First-principles data

amorphous SiO2 with 4.1 OH per nm², reaction O-H* + Hf(NMe2)4 → O-Hf(NMe2)3* + HNMe2 (Hf(NMe2)4 = tetrakis(dimethylamido)hafnium) at a full inhibitor layer of 2,2,6,6-tetramethyl-3,5-heptanedione (enol) (bound by Hthd + OH* → C11H19O2* + H2O; 1.4 per nm²), less one molecule per cell,, 1.45 nm² cell, gas at 10 Pa by transition-state theory on optB88-vdW//r2SCAN+rVV10 (remark: not checked against measurements; from a constrained structure, not a true saddle; one patch of a glass that a learned potential made; other bonds change too; the slab has a lower form; with estimated vibrations) => common logarithm of the net per-site reaction rate in s⁻¹ at 150 °C, competition from other reactions ignored 4.1, common logarithm of the net per-site reaction rate in s⁻¹ at 250 °C, competition from other reactions ignored 4.1, common logarithm of the net per-site reaction rate in s⁻¹ at 350 °C, competition from other reactions ignored 4.0